HSE06 predicts that the B–B complex (B(Si)–B(Si)) in β-silicon carbide (remark: shallow levels aren't counted) has a highest charge state in which the defect is stable of 0 e and a minimum stable charge of -2 e.
r²SCAN with HSE06 band edges gives Ge at the P position (Ge(P)) in HgP2 [Pna21, orthorhombic] (Wyckoff position 4a (0.12, 0.44, 0.35)) a number of unpaired electrons in the 0 charge state of 1 and a number of unpaired electrons in the -1 charge state of 0.00.
DD-RSH-CAM gives O vacancy in ilmenite-type MgSnO3 [R-3] (remark: further charges may be stable) a transition level ε(1+/2+) measured from the VBM of 3.62 eV, a transition level ε(1+/2+) measured down from the CBM of 2.40 eV, a transition level ε(0/1+) measured from the VBM of 3.94 eV and a transition level ε(0/1+) measured down from the CBM of 2.09 eV.
r²SCAN with HSE06 band edges predicts that S at the O position (S(O)) in monazite-type bismuth phosphate (Wyck. 4e, frac. coords [0.18, 0.51, 0.24]) (remark: further charges may be stable) has a zero-phonon line for electron capture in charge state +2 of 3.62 eV, a relaxation energy for electron capture in charge state +2 of 2.94 eV, an average vibrational quantum for electron capture by a centre of charge +2 of 50 meV, a lower limit of the Huang-Rhys parameter for electron capture at q = +2 of 58.9 and a classical electron capture barrier ΔE_b (initial charge +2) of 0.04 eV.
r²SCAN+rVV10 with HSE06 band edges gives Cr at the Zn position (Cr(Zn)) in ZnSr2P2 [Ibam, orthorhombic] (at the defect's most favorable μ limit) (remark: further charges may be stable) a formation energy with the Fermi level at midgap of 0.45 eV.
r2SCAN predicts that a dilute W impurity in β-dimolybdenum nitride (remark: it replaces Mo) has a solution energy referenced to the solute chemical potential at saturation of 0.24 eV and a ΔV on adding the solute of 0.3 Å³ per solute atom.
r2SCAN gives a chemically disordered alloy of Cu2ZnSi0.5Sn0.5S4 [Pmn21, orthorhombic] a mixing enthalpy of 8.7 meV atom⁻¹, an enthalpic interaction parameter of 0.277 eV per shared site, a crystallographic density D_x of 4.34 g/cc and a volume expansion relative to Vegard's rule of 0.1 %.
r²SCAN+rVV10 predicts that the (2 0 -1) surface plane of CuC4N2H4Cl2 [C2/m, monoclinic] (2 H termination above 2 C) has a site-projected magnetic moment of the outermost Cu atoms of 0.60 Bohr magnetons.
HSE06 gives the (0 1 1) surface plane of SrBON [P21/c, monoclinic] (SrN termination above SrO, from the bulk band edges) an EA of -0.4 eV.
r2SCAN gives the (0 1 0) surface plane of aluminum tetraoxycarbide [Cmc21, orthorhombic] (O (out of CO) termination above C (out of CO) and 2 Al, from the bulk band edges) an EA of 3.1 eV.
r²SCAN+rVV10 gives the (001) surface of Sr2CaSnTe4 [P2/m] (ending in half a plane of SrSn over 2 Te, from the bulk band edges) an IP of 3.4 eV.
r2SCAN gives electron self-trapping in Zn2CaAs2 [P-3m1, trigonal] (remark: no self-trapped carrier was found) an E_ST of 0.00 eV.
r²SCAN+U gives the (0 1 0) surface plane of ZnFe2Se4O12 [Pc, monoclinic] (2 O termination above Se, from the bulk band edges) an IP of 7.5 eV.
r²SCAN with HSE06 band edges gives N on O's site in tetragonal scheelite BiVO4 [I41/a] a zero-phonon line for electron capture in charge state 0 of 2.20 eV, a relaxation energy for electron capture in charge state 0 of 0.94 eV, an average vibrational quantum for electron capture by a centre of charge 0 of 62 meV, a lower limit of the Huang-Rhys parameter for electron capture at q = 0 of 15.2, a classical electron capture barrier ΔE_b (initial charge 0) of 0.43 eV and a PL peak position for radiative electron capture by the 0 charge state of 1.26 eV.
HSE06 gives Zr on Si's site next to interstitial K in α-quartz SiO2 [P3221] a metastable transition level ε(0/1+) measured from the VBM of 6.56 eV and a metastable transition level ε(0/1+) measured down from the CBM of 1.23 eV.
HSE06 gives interstitial Cu diffusion in rutile germanium dioxide (q = +2, unpaired electrons: 1) (remark: this method missed its lab check) a migration barrier along [0 0 1] of 0.39 eV.
r2SCAN predicts that a dilute O solute on C's site in Nb3Al2C [P4132] (remark: with a chemical potential of -1.48 eV for the replaced atom) has a solution enthalpy referenced to the pure solute element of -4.29 eV.
r²SCAN+rVV10 with HSE06 band edges predicts that interstitial Zr (Zr(i)) in 1T-zirconium disulfide [P-3m1, trigonal] (at the defect's most favorable μ limit) (remark: further charges may be stable) has a formation energy with the Fermi level at midgap of -2.19 eV.
r²SCAN with HSE06 band edges predicts that N at the O position (N(O)) in ScY3O6 [R-3, rhombohedral] (Wyckoff position 18f (0.03, 0.21, 0.4), at the chemical potential limit most favorable to the defect) has a formation energy with the Fermi level at midgap of 1.64 eV.
r²SCAN+rVV10 with HSE06 band edges gives a Si vacancy (V(Si)) in Ba2SiSe4 [P21/m, monoclinic] (at the defect's most favorable μ limit) a charge-state -4 formation energy (E_F at the VB maximum) of 8.81 eV.
r2SCAN predicts that the (1 3 0) surface plane of CuY2KS4 [Cmcm, orthorhombic] (half a layer of Cu termination above K) has a surface energy σ of 0.5 J/m^2.
r²SCAN+rVV10 with HSE06 band edges gives In at the Cd position (In(Cd)) in ordered Cd0.8Zn0.2Se [R3m, rhombohedral] (Wyckoff position 3a at (0, 0, 0.4), chemical potentials most favourable to the defect) a charge-state +1 formation energy (E_F at the VB maximum) of -1.22 eV and a charge-state 0 formation energy (E_F at the VB maximum) of 0.34 eV.
r²SCAN+rVV10 predicts that the (10-11) surface of RbGdS2 [R-3m] (ending in half a plane of Rb over S) has a change in distance of the outermost Rb atoms from the slab midplane on relaxation of 0.19 Å.
HSE06 predicts that the vacancy–vacancy complex (V(W)–V(W)) in 2H-tungsten diselenide has a binding energy (positive = bound) for V(W)^× + V(W)^× ⇌ (V(W)–V(W))^× of 2.63 eV and a binding energy (positive = bound) for V(W)′ + V(W)′ ⇌ (V(W)–V(W))′′ of 2.12 eV.